DFT results

- MnIr$_7$ in Fm$\bar{3}$m: DFT-HSE06 (remark: not the ground state; doubtful) lowest optical phonon at the zone centre (negative if imaginary) 103.0 cm⁻¹
- BeGaAlSe$_4$ in I$\bar{4}$: DFT-r2SCAN lowest optical phonon at the zone centre (negative if imaginary) 97.43 cm⁻¹
- Ca$_2$Au$_2$AsBi in P3m1: DFT-r2SCAN density of states within about 0.2 eV of the Fermi level 0.085 states/eV per atom, shear modulus (Hill average) 23.91 GPa, Young's modulus (Hill average) 61.95 GPa, elastic constant C11 121.8 GPa, elastic constant C12 76.00 GPa, elastic constant C13 28.00 GPa
- AcAg$_2$BSe$_2$S$_2$ in C2: DFT-PBEsol shear modulus (Hill average) 25.23 GPa, Young's modulus (Hill average) 67.57 GPa, highest zone-centre vibration of the computed cell 660.4 cm⁻¹, energy of mixing from AcAg2BS4 and AcAg2BSe4 in the I222 structure 4.529 meV/atom, Poisson's ratio (Hill average) 0.339, longitudinal speed of sound in a polycrystal 3.909 km/s
- ordered Sr$_{0.2}$Ca$_{0.8}$O in C2/m: vdW-DF3-opt2 (remark: doubtful) mean electron effective mass 0.55 m_e
- LiRbNa$_2$S$_2$ in P4mm: SOGGA11 (remark: doubtful) hole mass (harmonic mean over directions) 1.580 m_e
- BaZn$_2$SnGe in Imm2: PET-MAD-S 1.6 (machine-learned potential) (remark: doubtful: the cell is unstable against strain in DFT) shear modulus (Hill average) 26.42 GPa, Young's modulus (Hill average) 66.96 GPa, Poisson's ratio (Hill average) 0.267, longitudinal speed of sound in a polycrystal 3.596 km/s, transverse speed of sound in a polycrystal 2.026 km/s, elastic Debye temperature 233.6 K
- MgPd2Sb in Immm: DFT-HSE06 density of states within about 0.4 eV of the Fermi level 0.258 states/eV per atom